At the r²SCAN+rVV10 level, TlLuGeSe3 (P21/m) shows a Ge 4s orbital occupancy per atom of 1.6, a VBM-referenced center of mass of the occupied Ge 4s partial DOS of -7.51 eV, a Ge 4p orbital occupancy per atom of 2.2, a Se 4p orbital occupancy per atom of 4.5 and a VBM-referenced center of mass of the occupied Se 4p partial DOS of -2.68 eV.
At the DFT-r2SCAN level, BiRhMg (F-43m) shows a Rh 4d orbital occupancy per atom of 8.7, an EF-referenced center of mass of the occupied Rh 4d partial DOS of -2.16 eV, a Bi 6s orbital occupancy per atom of 1.8, an EF-referenced center of mass of the occupied Bi 6s partial DOS of -11.38 eV, a Bi 6p orbital occupancy per atom of 3.7 and an EF-referenced center of mass of the occupied Bi 6p partial DOS of -3.34 eV.
According to DFT-r2SCAN, Pt4HfLa2Ge3 (P-4m2) has a La 5d orbital occupancy per atom of 2.1, an EF-referenced center of mass of the occupied La 5d partial DOS of -2.63 eV, a La 4f orbital occupancy per atom of 0.2, an EF-referenced center of mass of the occupied La 4f partial DOS of -2.15 eV, a Hf 5d orbital occupancy per atom of 2.9 and an EF-referenced center of mass of the occupied Hf 5d partial DOS of -2.90 eV.
According to DFT-r2SCAN, Nb4Ti3BaO17 (Cmcm) has an O 2p orbital occupancy per atom of 4.9 and a VBM-referenced center of mass of the occupied O 2p partial DOS of -2.51 eV.
At the DFT-r2SCAN level, SrSc2Pd9 (R-3m) shows a Sc 3d orbital occupancy per atom of 1.6, an EF-referenced center of mass of the occupied Sc 3d partial DOS of -2.51 eV, a Pd 4d orbital occupancy per atom of 9.4 and an EF-referenced center of mass of the occupied Pd 4d partial DOS of -2.83 eV.
According to r²SCAN+rVV10, Al2CaBr8 (C2/c) has an Al 3p orbital occupancy per atom of 1.6, a Br 4p orbital occupancy per atom of 5.4 and a VBM-referenced center of mass of the occupied Br 4p partial DOS of -1.46 eV.
According to r²SCAN+rVV10, NH4SmHP3O10 (P-1) has a P 3p orbital occupancy per atom of 1.1, a VBM-referenced center of mass of the occupied P 3p partial DOS of -5.25 eV, an O 2p orbital occupancy per atom of 5.0 and a VBM-referenced center of mass of the occupied O 2p partial DOS of -2.67 eV.
According to DFT-r2SCAN, PaMnPb2S5 (Cmc21) has a Pa 5f orbital occupancy per atom of 1.8, a VBM-referenced center of mass of the occupied Pa 5f partial DOS of -1.41 eV, a S 3p orbital occupancy per atom of 4.7 and a VBM-referenced center of mass of the occupied S 3p partial DOS of -3.69 eV.
At the DFT-r2SCAN level, CuDy3SiS7 (P63) shows a Dy 5d orbital occupancy per atom of 1.8, a Cu 3d orbital occupancy per atom of 9.7, a VBM-referenced center of mass of the occupied Cu 3d partial DOS of -1.81 eV, a Si 3p orbital occupancy per atom of 2.2, a S 3p orbital occupancy per atom of 4.7 and a VBM-referenced center of mass of the occupied S 3p partial DOS of -2.82 eV.
At the DFT-r2SCAN level, AlRu3Sc3Ge2 (P-62m) shows a Sc 3d orbital occupancy per atom of 1.9, an EF-referenced center of mass of the occupied Sc 3d partial DOS of -1.95 eV, a Ru 4d orbital occupancy per atom of 7.5, an EF-referenced center of mass of the occupied Ru 4d partial DOS of -1.98 eV, an Al 3p orbital occupancy per atom of 2.2 and an EF-referenced center of mass of the occupied Al 3p partial DOS of -2.71 eV.
According to DFT-r2SCAN, SnAuTi4C2 (P-6m2) has a Sn 5p orbital occupancy per atom of 2.9, a C 2p orbital occupancy per atom of 3.4 and an EF-referenced center of mass of the occupied C 2p partial DOS of -3.52 eV.
At the DFT-r2SCAN level, Pt4Pd5Nb2Hf (I4/mmm) shows a Hf 5d orbital occupancy per atom of 2.9, an EF-referenced center of mass of the occupied Hf 5d partial DOS of -3.46 eV, a Nb 4d orbital occupancy per atom of 4.0, an EF-referenced center of mass of the occupied Nb 4d partial DOS of -3.24 eV, a Pd 4d orbital occupancy per atom of 9.2 and an EF-referenced center of mass of the occupied Pd 4d partial DOS of -3.36 eV.
At the DFT-r2SCAN level, Hg3PdCs (Pm-3m) shows a Cs 5p orbital occupancy per atom of 6.0, an EF-referenced center of mass of the occupied Cs 5p partial DOS of -10.36 eV, a Pd 4d orbital occupancy per atom of 9.6, an EF-referenced center of mass of the occupied Pd 4d partial DOS of -2.88 eV, a Hg 5d orbital occupancy per atom of 10 and an EF-referenced center of mass of the occupied Hg 5d partial DOS of -7.49 eV.
At the r²SCAN+U level, CaMnO(AsO4) (P212121) shows a Mn 3d orbital occupancy per atom of 4.9, a VBM-referenced center of mass of the occupied Mn 3d partial DOS of -3.44 eV, an As 4s orbital occupancy per atom of 0.5, a VBM-referenced center of mass of the occupied As 4s partial DOS of -9.65 eV, an As 4p orbital occupancy per atom of 1.2 and a VBM-referenced center of mass of the occupied As 4p partial DOS of -5.98 eV.
At the DFT-r2SCAN level, Ga2AuIr2MnTi2 (Pmm2) shows a Ti 3d orbital occupancy per atom of 2.9, an EF-referenced center of mass of the occupied Ti 3d partial DOS of -2.48 eV, a Mn 3d orbital occupancy per atom of 5.7, an EF-referenced center of mass of the occupied Mn 3d partial DOS of -2.69 eV, an Ir 5d orbital occupancy per atom of 8.1 and an EF-referenced center of mass of the occupied Ir 5d partial DOS of -3.31 eV.
At the r²SCAN+rVV10 level, Hg5KCl11 (C2/m) shows a K 3p orbital occupancy per atom of 6.0, a VBM-referenced center of mass of the occupied K 3p partial DOS of -11.70 eV, a Hg 5d orbital occupancy per atom of 9.9, a VBM-referenced center of mass of the occupied Hg 5d partial DOS of -5.30 eV, a Cl 3p orbital occupancy per atom of 5.6 and a VBM-referenced center of mass of the occupied Cl 3p partial DOS of -1.58 eV.